Simulation summary

| compound | symmetry | system | measured | theory | result |
|---|---|---|---|---|---|
| Au2BrI | P-421m | +1% uniaxial strain along [110] | - | PET-MAD-S 1.6+D3(BJ) (machine-learned potential) | lowest optical phonon frequency at Γ (imaginary shown as negative) 21.16 1/cm |
| monoclinic WZnO4 | - | -2.4% [001] uniaxial strain | unstrained WZnO4 (P2/c): refractive index = 2.2 | DFT-PBEsol | lowest optical phonon frequency at Γ (imaginary shown as negative) 86.68 1/cm; mean clamped-ion dielectric constant 5.384; mean long-wavelength refractive index 2.320 |
| trigonal Mg2SrN2 | P-3m1 | (0001) biaxial strain, ε = +1% | - | DFT-PBEsol | lowest optical phonon frequency at Γ (imaginary shown as negative) 136.3 1/cm; Tr(κL)/3 at 300 K 9.030 W/mK; κL (⊥ c, 300 K) 9.921 W/mK; lattice thermal conductivity κL along c at 300 K 7.248 W/mK; mean phonon thermal conductivity κph at 300 K, excluding phonon-isotope scattering 9.158 W/mK |
| MgAl2SnO6 | R3 | +1.5% biaxial strain in the (0001) plane, other dimensions held | - | DFT-r2SCAN | lowest optical phonon frequency at Γ (imaginary shown as negative) 216.5 1/cm; mean clamped-ion dielectric constant 3.442; mean long-wavelength refractive index 1.855; extraordinary minus ordinary refractive index -0.045 |
| Cd2Hg3STe4 | Cm | -1.6% uniaxial strain along [010] | - | DFT-r2SCAN | lowest optical phonon frequency at Γ (imaginary shown as negative) 15.67 1/cm |
| In2Ga2As3Sb | P3m1 | - | - | DFT (LDA) | lowest optical phonon frequency at Γ (imaginary shown as negative) 29.08 1/cm |
| orthorhombic Mn3FeB2 | Fmm2 | (001)-plane biaxial strain: +2%, cell clamped out of plane | - | DFT-PBEsol | lowest optical phonon frequency at Γ (imaginary shown as negative) 236.5 1/cm |
| tetragonal CuTi2Ge | P4/mmm | at the lattice parameters of Ti2CuSn | - | DFT-r2SCAN | lowest optical phonon frequency at Γ (imaginary shown as negative) 99.58 1/cm |
| cubic Cu2ScMg | Fm-3m | (111)-plane biaxial strain: +2%, cell clamped out of plane | - | DFT-PBEsol | lowest optical phonon frequency at Γ (imaginary shown as negative) 83.76 1/cm |
| Ca3Cd | Pm-3m | - | - | DFT-HSE06 | lowest optical phonon frequency at Γ (imaginary shown as negative) 64.94 1/cm |
| trigonal PdTe2 | P-3m1 | - | - | DFT (LDA) | lowest optical phonon frequency at Γ (imaginary shown as negative) 85.17 1/cm |
| tetragonal Zn4MgTe5 | I-4 | - | - | DFT-PBEsol | lowest optical phonon frequency at Γ (imaginary shown as negative) 57.84 1/cm; mean clamped-ion dielectric constant 8.225; mean long-wavelength refractive index 2.868; extraordinary minus ordinary refractive index -0.002 |
| cubic AlGaZn | F-43m | - | - | HISS | lowest optical phonon frequency at Γ (imaginary shown as negative) 159.8 1/cm |
| A-type Y2O3 | - | shear strain of +1.8% between the [0001] and [11-20] directions | unstrained Y2O3 (Ia-3): electronic permittivity = 3.7 (from n squared), refractive index = 1.914 (ceramic, at 587.6 nm) | DFT-PBEsol | lowest optical phonon frequency at Γ (imaginary shown as negative) 139.3 1/cm; mean clamped-ion dielectric constant 4.502; mean long-wavelength refractive index 2.122 |
| tetragonal Ga4Co3Ti | P4/mmm | - | - | DFT-HSE06 | lowest optical phonon frequency at Γ (imaginary shown as negative) 92.29 1/cm |
| SnGe2Si3N8 | R-3m | - | - | PET-OMat-S+D3(BJ) (machine-learned potential) | lowest optical phonon frequency at Γ (imaginary shown as negative) 175.4 1/cm; Tr(κL)/3 at 300 K 34.73 W/mK; κL (⊥ c, 300 K) 31.18 W/mK; lattice thermal conductivity κL along c at 300 K 41.84 W/mK; mean phonon thermal conductivity κph at 300 K, excluding phonon-isotope scattering 37.38 W/mK |
| monoclinic MgGeO3 | P2_1/m | (001) biaxial strain, ε = +2.4% | - | SevenNet-0+D3(BJ) (machine-learned potential) | lowest optical phonon frequency at Γ (imaginary shown as negative) 82.44 1/cm |
| monoclinic Pt3Ir6ZrHf2 | C2/m | (001) biaxial strain, ε = +0.75% | - | DFT-PBEsol | lowest optical phonon frequency at Γ (imaginary shown as negative) 89.87 1/cm |
| rhombohedral W2Ta3 | R-3m | - | - | PET-OMat-S (machine-learned potential) | lowest optical phonon frequency at Γ (imaginary shown as negative) 135.6 1/cm |
| orthorhombic PdPtNi2V2 | Pmm2 | (100) biaxial strain, ε = -1.5% | - | DFT-HSE06 | lowest optical phonon frequency at Γ (imaginary shown as negative) 76.80 1/cm |
| monoclinic Ti2ZrS5Se | Cm | - | - | rVV10 | lowest optical phonon frequency at Γ (imaginary shown as negative) 29.84 1/cm |
| Ga2SeTe2 | Imm2 | - | - | PET-MAD-S 1.6 (machine-learned potential) | lowest optical phonon frequency at Γ (imaginary shown as negative) 56.99 1/cm; Tr(κL)/3 at 300 K 5.760 W/mK; mean phonon thermal conductivity κph at 300 K, excluding phonon-isotope scattering 5.901 W/mK |
| cubic GaPtRuGe | F-43m | - | - | MACE-MPA-0 (machine-learned potential) | lowest optical phonon frequency at Γ (imaginary shown as negative) 91.54 1/cm |
| tetragonal MoVN | P4/nmm | - | - | SevenNet-0 (machine-learned potential) | lowest optical phonon frequency at Γ (imaginary shown as negative) 67.34 1/cm |
| tetragonal PbCa4Te5 | I4/mmm | shear strain of +3.6% between the [100] and [001] directions | - | DFT-PBEsol | lowest optical phonon frequency at Γ (imaginary shown as negative) 26.81 1/cm |
| tetragonal AlZrSc | I4mm | - | - | DFT-HSE06 | lowest optical phonon frequency at Γ (imaginary shown as negative) 191.2 1/cm |
| monoclinic InAgMgTe3 | Cm | - | - | DFT-HSE06 | lowest optical phonon frequency at Γ (imaginary shown as negative) 33.47 1/cm |
| monoclinic Al3Ni | C2/m | - | - | PET-OMAD-S (machine-learned potential) | lowest optical phonon frequency at Γ (imaginary shown as negative) 98.73 1/cm |
| orthorhombic CaB2C2 | Pnnm | - | - | DFT-PBEsol | lowest optical phonon frequency at Γ (imaginary shown as negative) 129.5 1/cm |
| δ-WN | P-6m2 | shear strain of +2.25% between the [0001] and [1-100] directions | - | DFT-PBEsol | lowest optical phonon frequency at Γ (imaginary shown as negative) 445.4 1/cm |
| ScCo2Sn | Fm-3m | at 20 GPa | - | DFT-PBEsol | lowest optical phonon frequency at Γ (imaginary shown as negative) 228.8 1/cm |
| tetragonal LiO | P4_2/mnm | +1.6% [100] uniaxial strain | - | PET-OMat-S (machine-learned potential) | lowest optical phonon frequency at Γ (imaginary shown as negative) 158.9 1/cm |